| crystal | space group | case | method | remark | result |
|---|---|---|---|---|---|
| Mn₂Al | I4/mmm | - | WC | doubtful: it includes the strain energy of another functional's geometry | formation energy -0.29 eV atom⁻¹ |
| FeIrPt₆ | I4/mmm | -1% isotropic strain within the (001) plane | r2SCAN | - | calculated band gap E_g 0.00 eV |
| Cr4ZrSe8 | P-3m1 | +1.5% biaxial strain in the (0001) plane | PBEsol+DMFT | - | calculated band gap E_g 0.00 eV |
| ZrHfCu | I4mm | - | PET-OMat-S (machine-learned potential) | - | Debye characteristic temperature from elastic data 275.1 K |
| Hf₂BAs | Cmcm | - | r2SCAN | - | average DOS within approximately ±0.2 eV of the Fermi level 0.323 states/eV per atom |
| NdNi₄Sn | Cmmm | - | MS-PBEl | - | calculated band gap E_g 0.00 eV |
| K₂ZrCu₂S₄ | C2/m | - | SG4 | doubtful: it includes the strain energy of another functional's geometry | formation energy -1.08 eV atom⁻¹ |
| C₁₂H₁₄MnN₄O₁₄ | P-1 | at 1 GPa | PBEsol+DMFT | - | maximum dynamically screened moment of a d shell in the paramagnetic state 4.731 μ_B; largest instantaneous d-shell magnetic moment 4.759 μ_B |
| FeCo₃Pd | P-1 | - | r2SCAN | - | magnetic moment 1.73 μB/atom |
| PbTi₂SnO₆ | Fm-3m | - | SevenNet-l3i5 (machine-learned potential) | without LO-TO splitting | top zone-centre optical mode 788 cm-1 |
| SbSeBr | P6₃mc | - | r²SCAN+D3(BJ) | - | incompressibility 24 GPa |
| As₂Te₃ | R-3c | - | LDA | - | average DOS within approximately ±0.2 eV of the Fermi level 0.171 states/eV per atom |